{"formula": "orthorhombic InGa2AlSb4", "sg": "No. 25", "case": "-0.5% uniaxial deformation along [100]", "xc": "DFT-PBEsol", "computed lowest direct bandgap [eV]": 0.155}
{"formula": "tetragonal Ba3RuNiO7", "sg": "No. 107", "xc": "PBE+U", "computed lowest unoccupied minus highest occupied band energy on the Brillouin-zone sampling grid (can exceed the band gap, 0 if smaller than 0.1 eV) [eV]": 0.00}
{"formula": "Na2LaYO4", "sg": "C2/m", "case": "-3% uniaxial strain along [100]", "xc": "DFT-PBE", "electron effective mass m* [m0]": 0.46}
{"formula": "cubic Pd", "sg": "No. 225", "expt.": "bulk modulus = 180.8 GPa (298 K, isothermal)", "xc": "DFT (r2SCAN)", "bulk modulus B [GPa]": 185}